DFT results

Crystal, Space group, Case, Functional, Remark, Result
monoclinic NbVMo8Si6, C2, "neutral Nb on the Mo site, 32-atom cell", optB86b-vdW, -, electronic DOS in a window of about ±0.4 eV centered on the Fermi energy 0.629 states/eV per atom
Ba4In2TeSe7, P1, -, DFT (r2SCAN), -, volume 32.8 Å3/atom
monoclinic CuIn2Sb2(001) slab, P21/c, 11.2 Å film, DFT-PBEsol, -, surface formation energy 0.50 J/m²
monoclinic TaRuSi(010) slab, P21/m, 7.4 Å film, vdW-DF2, -, electronic DOS in a window of about ±0.2 eV centered on the Fermi energy 0.754 states/eV per atom
rhombohedral Fe3CoNi(11-20) slab, R3m, 6.1 Å film, EAM (force field), not the ground state, surface formation energy 1.88 J/m²
orthorhombic ScGa2AlN4, Cmmm, "Ge-for-Ga substitution, 1 in 8", DFT (r2SCAN), -, energy of substitution 1.74 eV
monoclinic InSb3Se6(010) slab, P21/m, 6.1 Å film, N12, doubtful: it includes the strain energy of another functional's geometry, surface formation energy 0.32 J/m²
trigonal W2Mo4C5Si, P3m1, "Sb-for-Si substitution, 1 in 4", r²SCAN+SOC, -, electronic DOS in a window of about ±0.4 eV centered on the Fermi energy 0.349 states/eV per atom
hexagonal Rb4KNaSb2, P-6m2, -, DFT (r2SCAN), -, calculated largest eigenvalue gap in the neighborhood of the Fermi level 0.524 eV; calculated HOMO-LUMO gap 0.524 eV
rhombohedral Zr4NbN5, R-3m, "neutral Zr vacancy (site 1 of 2), 30-atom cell, from the pure elements", r²SCAN+SOC, doubtful: it includes the strain energy of another functional's geometry, formation enthalpy 2.46 eV
Cd5SSe2Te2, Cm, "(010) surface, 8.8 Å film", HISS, -, CBM depth below vacuum 3.82 eV
Cu2SiSeTe2, Cmc21, -, PBEsol+D3, -, volume 23.0 Å3/atom
tetragonal Ti4RuNi3, P4/mmm, "Pt-for-Ni substitution (site 2 of 3), 1 in 12", hybrid DFT (HSE06), -, energy of substitution -1.30 eV
tetragonal Zr5RuFe4, P4/mmm, -, DFT-PBEsol, -, electronic DOS in a window of about ±0.2 eV centered on the Fermi energy 0.529 states/eV per atom; spin polarization near E_F 6.58 %; largest single-site spin moment (m_max) 0.319 μ_B
D022 NbAl3, I4/mmm, "As substituting for Nb, 1 in 9", DFT-PBEsol, -, electronic DOS in a window of about ±0.4 eV centered on the Fermi energy 0.232 states/eV per atom
trigonal chromium(III) selenide (Cr2Se3), P-31c, "Co-for-Cr substitution (site 2 of 3), 1 in 16", DFT (r2SCAN), -, electronic DOS in a window of about ±0.4 eV centered on the Fermi energy 0.217 states/eV per atom; spin polarization near E_F 72.74 %; largest single-site spin moment (m_max) 3.154 μ_B